vdW-DF-C09 predicts that a Ga atom occupying a B lattice site (4-fold site) in KB₃H₈ (No. 63) (1 in 12) has a calculated maximum bandgap in the neighbourhood of the Fermi energy of 5.513 eV and a calculated E_LUMO − E_HOMO of 5.513 eV. GGA-PBEsol gives a (100)-oriented surface of Sr₄BiTe₂Br (No. 139) (6.6 Å film) a calculated lowest direct band-gap energy E_dir of 1.223 eV. GGA-PBEsol gives a (001) surface slab of CsAgCl₂ (about 11 Å thick, with Au for the outermost Ag) an average distance from each atom to its closest neighbor of 2.723 Å, a geometric thickness (center to center of the outermost atoms) of 9.304 Å and a separation between a replacement atom and the closest atom in the rest of the thin film of 2.447 Å. HSE gives a (100)-oriented surface of B₅N₄P (No. 82) (6.0 Å film) a calculated Eg of 2.2 eV. GGA-PBEsol gives Ba₅Se₂S₂Te (No. 71) an E_f of -2.0 eV atom⁻¹. HSE predicts that a (100)-oriented surface of Au₂Zn₃ (No. 43) (6.9 Å film) has a calculated Eg of 0.0 eV. GGA-PBEsol predicts that CsKMg₂Sb₂ (No. 99) has an average electron effective mass of 0.28 m₀. r²SCAN predicts that Nb substituting for Si in 3C-SiC (F-43m) (1 in 27) (remark: doubtful) has a net spin magnetic moment per cell of 0.389 μ_B and a largest local spin magnetic moment μ_spin of 0.027 μ_B.